When chalcopyrite ZnSiP2 (I-42d) (at a pressure of 2.5 GPa) is calculated with PBEsol (remark: doubtful), the mean electronic relative permittivity is 10.79 and the long-wavelength refractive index (mean over directions) is 3.286. Experimentally, ZnSiP2 (I-42d) at ambient pressure has an electronic permittivity of 9.68 (along c, 300 K, infrared reflectivity) and a refractive index of 3.31 (at 600 nm, in the basal plane, 300 K). We ran RPA@r2SCAN on RbCl (R3m) and found that its energy relative to the rocksalt structure is 25.11 meV/atom. We ran SevenNet-0 (machine-learned potential) on Ti3Ir2Pd (P4/mmm) and found that its elastic constant C44 is 43.30 GPa, its Poisson's ratio (Hill average) is 0.402, its longitudinal speed of sound in a polycrystal is 4.555 km/s, its transverse speed of sound in a polycrystal is 1.847 km/s and its elastic Debye temperature is 249.7 K. We ran r2SCAN on V3Ge (P4/mmm) and found that its lattice constant a is 3.986 Å, its lattice constant c is 3.353 Å, its density is 7.028 g/cm³ and its mean distance to the nearest neighbour is 2.604 Å.